{"compound": "Ba₃Ag₄Al₂", "space_group": "C2/m, #12", "method": "r2SCAN meta-GGA", "5p orbital population per Ba atom (occupied states)": 6.0, "Ba 5p-band center vs. EF (occupied states) [eV]": -14.13, "4d orbital population per Ag atom (occupied states)": 9.8, "Ag 4d-band center vs. EF (occupied states) [eV]": -5.08, "3p orbital population per Al atom (occupied states)": 2.8, "Al 3p-band center vs. EF (occupied states) [eV]": -1.83}
{"compound": "La₂MgIr₂", "space_group": "C2/c, #15", "method": "r2SCAN meta-GGA", "5d orbital population per La atom (occupied states)": 2.3, "La 5d-band center vs. EF (occupied states) [eV]": -2.54, "4f orbital population per La atom (occupied states)": 0.2, "La 4f-band center vs. EF (occupied states) [eV]": -2.05, "5d orbital population per Ir atom (occupied states)": 8.1, "Ir 5d-band center vs. EF (occupied states) [eV]": -2.54}
{"compound": "NH₄CuPO₄·H₂O", "space_group": "Pmn2₁, #31", "method": "r²SCAN+U+rVV10", "3p orbital population per P atom (occupied states)": 1.1, "occupied P 3p band center relative to the valence band maximum [eV]": -5.69, "2p orbital population per O atom (occupied states)": 5.1, "occupied O 2p band center relative to the valence band maximum [eV]": -3.93}
{"compound": "Zr₆In₅Al", "space_group": "Immm, #71", "method": "r2SCAN meta-GGA", "3p orbital population per Al atom (occupied states)": 2.2, "Al 3p-band center vs. EF (occupied states) [eV]": -2.63}
{"compound": "Ba₃Ca₂(PO₄)₃F", "space_group": "P6₃/m, #176", "method": "r2SCAN meta-GGA", "2p orbital population per F atom (occupied states)": 5.8, "occupied F 2p band center relative to the valence band maximum [eV]": -2.60}
{"compound": "ZrMn2Ga5", "space_group": "I4/mmm", "method": "r2SCAN meta-GGA", "4d orbital population per Zr atom (occupied states)": 3.4, "Zr 4d-band center vs. EF (occupied states) [eV]": -2.64, "3d orbital population per Mn atom (occupied states)": 5.8, "Mn 3d-band center vs. EF (occupied states) [eV]": -2.61, "4s orbital population per Ga atom (occupied states)": 1.1, "Ga 4s-band center vs. EF (occupied states) [eV]": -7.03}
{"compound": "AgPdIrO4", "space_group": "Imma", "method": "r2SCAN meta-GGA", "2p orbital population per O atom (occupied states)": 4.9, "O 2p-band center vs. EF (occupied states) [eV]": -4.56}
{"compound": "C₈H₁₃NO₆", "space_group": "P2₁, #4", "method": "r²SCAN+rVV10", "2p orbital population per N atom (occupied states)": 1.9, "occupied N 2p band center relative to the valence band maximum [eV]": -7.65}